DFT results

[HSE06] o-hafnium oxide (space group Pca21), H–F complex (H_{i}–F_{O}), in its lowest form at each charge (remark: not checked against measurements): ΔEf (q = 0) at a hydrostatic volume change ΔV/V0 = -1.5% = 59 meV, ΔEf (q = 0) at a hydrostatic volume change ΔV/V0 = +1.5% = -59 meV, strain-induced shift in formation energy under +2% in-plane biaxial strain on (001), charge state q = 0 = -56 meV, ΔE^f (q = 0, σ ∥ [100], ε = -1%) = -10 meV, ΔE^f (q = 0, σ ∥ [100], ε = +1%) = 7 meV